[ωB97M-V/SMD//B3LYP-D4] the transition state in the aqueous oxidation of the Ge-Ge bond of GeH(GeH3)2-GeH3 (a cluster model of germanium) by peracetic acid, 3 further explicit waters, etchant at 1 mol/L, one-step oxidation; at this point: 2 Ge-O bonds form, Ge-Ge breaks, O-O breaks and H transfer (remark: probably too high, as this functional overestimates saddles with a long O-O bond): Wiberg bond order between the central Ge and the leaving Ge = 0.73, IAO partial charge of the central Ge = 0.11 e, IAO charge on the leaving Ge = 0.37 e, Wiberg bond index (WBI) for the incipient Ge–O bond = 0.22